Computed values

ZrNbSnS6 (P-31c) / rev-vdW-DF2 / heat of formation: -1.07 eV per atom
BaSrYVO6 (I-4) / LAK (remark: doubtful: it includes the strain energy of another functional's geometry) / heat of formation: -3.25 eV per atom
ReMoSe4 (Cmm2) / DFT (LDA) (remark: doubtful: it includes the strain energy of another functional's geometry) / heat of formation: -0.43 eV per atom
ordered Mo0.5W0.5Cr2 (Pmma) / PET-OMat-S (machine-learned potential) / heat of formation: 0.08 eV per atom
TaTiV2Pd12 (I4/mmm) / r2SCAN-L (remark: doubtful: it includes the strain energy of another functional's geometry) / heat of formation: -0.35 eV per atom
Ge2C3 (Imma) / optB88-vdW (remark: doubtful: it includes the strain energy of another functional's geometry) / heat of formation: 0.65 eV per atom
V3IrN (Pm-3m) / DFT (LDA) / heat of formation: -0.91 eV per atom
Ag2HfSO6 (Fm-3m) / DFT (LDA) (remark: doubtful: it includes the strain energy of another functional's geometry) / heat of formation: -1.51 eV per atom
PdIn3Bi3 (I4mm) / DFT (PBEsol) / heat of formation: -0.08 eV per atom
TiMo2S3Se3 (Cm) / rev-vdW-DF2 (remark: doubtful: it includes the strain energy of another functional's geometry) / heat of formation: -0.93 eV per atom
LaSiTe3 (P-31m) / DFT (PBEsol) (remark: doubtful: it includes the strain energy of another functional's geometry) / heat of formation: -0.71 eV per atom
Ba4PbSeI2 (P2/m) / DFT (PBEsol) / heat of formation: -1.49 eV per atom
MoVS2Se2 (P-6m2) / DFT (PBEsol) (remark: doubtful: it includes the strain energy of another functional's geometry) / heat of formation: -0.83 eV per atom
RbZn4P3 (R-3m) / DFT (r2SCAN) / heat of formation: -0.39 eV per atom
IrCoCu2Al6 (P3m1) / WC (remark: doubtful: it includes the strain energy of another functional's geometry) / heat of formation: -0.50 eV per atom
Y3AgCd2 (P-3m1) / DFT (r2SCAN) / heat of formation: -0.39 eV per atom
U2Rh2Ga (P4/mbm) / DFT (PBEsol) / heat of formation: -0.33 eV per atom
CaAl2P2 (R-3m) / DFT (r2SCAN) / heat of formation: -0.88 eV per atom
Co4Pt3Ni (Immm) / DFT (PBEsol) / heat of formation: -0.07 eV per atom
LaFeGa5 (P4/mmm) / DFT (PBEsol) (remark: not the ground state; doubtful) / heat of formation: -0.39 eV per atom
V4MnRu (P4/mmm) / DFT (PBEsol) / heat of formation: -0.29 eV per atom
Cs3RbOBr2 (Immm) / DFT (PBEsol) / heat of formation: -1.53 eV per atom
SrMg2Li6 (Immm) / MACE-MPA-0 (machine-learned potential) / heat of formation: 0.06 eV per atom
La2HfSn2 (Immm) / AM05 (remark: doubtful: it includes the strain energy of another functional's geometry) / heat of formation: -0.54 eV per atom